Computed values

When Y2AuAs (Cmcm, #63) is calculated with DFT (r2SCAN), the D(E_F) with spin-orbit interaction is 0.39 per eV per atom.
We ran r2SCAN+rVV10 on Sr8Sb5I (I-4, #82) and found that its number of electrons in occupied 5s states per Sb atom is 1.8, its Sb 5s-band center vs. VBM (occupied states) is -8.10 eV, its number of electrons in occupied 5p states per Sb atom is 5.0, its Sb 5p-band center vs. VBM (occupied states) is -1.22 eV, its number of electrons in occupied 5p states per I atom is 5.7 and its I 5p-band center vs. VBM (occupied states) is -4.69 eV.
When BaAg2PbCl6 (R3, #146) is calculated with r2SCAN shifted to the HSE06 gap+SOC, the zero-frequency electronic refractive index is 1.92, the ε_∞ is 3.67, the refractive index n (λ = 589 nm) is 1.97, the double refraction at long wavelengths is 0.056, the Δn at 589 nm is 0.066 and the Abbe number (ν_d) is 24.
When BaAg2GaSn (P4/nmm, #129) is calculated with DFT (r2SCAN), the number of electrons in occupied 5p states per Ba atom is 6.0, the centroid of the occupied Ba 5p PDOS (E_F = 0) is -13.78 eV, the number of electrons in occupied 4d states per Ag atom is 9.8, the centroid of the occupied Ag 4d PDOS (E_F = 0) is -5.14 eV, the number of electrons in occupied 4s states per Ga atom is 1.5 and the centroid of the occupied Ga 4s PDOS (E_F = 0) is -6.31 eV.